Computed values

WSi$_5$C$_6$ (space group #25), neutral C-site vacancy ($\mathrm{V_{C}}$) (site 2 of 4), 48-atom cell by r2SCAN+SOC -> density of states within about 0.4 eV of the Fermi energy 0.209 states/eV per atom
Hf$_2$TaNbC$_4$ (space group #166), neutral Ta-on-Nb antisite ($\mathrm{Ta_{Nb}}$), 32-atom cell by r2SCAN meta-GGA -> density of states within about 0.4 eV of the Fermi energy 0.275 states/eV per atom
Ta$_3$Ru (space group #223), neutral Ta-site vacancy ($\mathrm{V_{Ta}}$), 32-atom cell by DFT (PBEsol) -> density of states within about 0.4 eV of the Fermi energy 0.722 states/eV per atom
Pd$_5$HgSe (space group #123), I substituting for Se ($\mathrm{I_{Se}}$), 1 in 4 by DFT (PBEsol) -> density of states within about 0.4 eV of the Fermi energy 0.385 states/eV per atom
tetragonal ZnV$_2$O$_4$, Sn substituting for vanadium ($\mathrm{Sn_{V}}$), 1 in 8 by optB86b-vdW -> density of states within about 0.4 eV of the Fermi energy 0.507 states/eV per atom, near-E$_F$ spin polarization -3.16 %, net spin magnetic moment per cell 1.704 μB, largest atomic spin magnetic moment 1.899 μB
Ti4TaC4 (space group I4/m) by r2SCAN meta-GGA -> density of states within about 0.4 eV of the Fermi energy 0.352 states/eV per atom
Ga6Al2N5As3 (space group P1), neutral Al vacancy (next to 2 N), 32-atom cell by DFT-LDA -> density of states within about 0.4 eV of the Fermi energy 0.104 states/eV per atom
Fe8RuSi15 (space group I4mm) by r2SCAN+SOC -> density of states within about 0.4 eV of the Fermi energy 0.369 states/eV per atom
Zr$_2$TiC$_2$ (space group #12), neutral Zr-site vacancy ($\mathrm{V_{Zr}}$) (5-fold site), 30-atom cell by r2SCAN+SOC -> density of states within about 0.4 eV of the Fermi energy 0.528 states/eV per atom
LiUN$_2$ (space group #141), C substituting for N ($\mathrm{C_{N}}$), 1 in 16 by r2SCAN meta-GGA -> density of states within about 0.4 eV of the Fermi energy 0.304 states/eV per atom, near-E$_F$ spin polarization 97.54 %, net spin magnetic moment per cell 7 μB, largest atomic spin magnetic moment 1.050 μB
PtGaSi (space group #216) by HSE06 hybrid DFT (remark: doubtful) -> density of states within about 0.4 eV of the Fermi energy 0.339 states/eV per atom
Ba$_2$Pt$_3$Ga (space group #25), Ge substituting for Ga ($\mathrm{Ge_{Ga}}$), 1 in 4 by r2SCAN+SOC -> density of states within about 0.4 eV of the Fermi energy 0.485 states/eV per atom
Hf4NbMoC5N (space group P1) by HISS+SOC -> density of states within about 0.4 eV of the Fermi energy 0.295 states/eV per atom
trigonal barium disilicide by OFR2 -> density of states within about 0.4 eV of the Fermi energy 0.306 states/eV per atom
Sc$_3$Ir$_2$Co (space group #164) by MN15-L -> density of states within about 0.4 eV of the Fermi energy 0.277 states/eV per atom, largest atomic spin magnetic moment 1.593 μB
TiPtAl$_5$ (space group #123), Ge substituting for Al ($\mathrm{Ge_{Al}}$) (12-fold site), 1 in 20 by vdW-DF-cx -> density of states within about 0.4 eV of the Fermi energy 0.507 states/eV per atom